DFT results

tetragonal PrFe₂Ge₂ [I4/mmm, #139], +2.25% shear strain between [100] and [001]; PBEsol; shear stress component 1.635 GPa
monoclinic Ge₃Si₂C [Cm, #8], +3% shear strain between [001] and [010]; PBEsol; shear stress component 1.235 GPa